* rhombohedral Co2PtSc4Zn [R-3m, #166]: r2SCAN states at the Fermi level 0.49 per eV per atom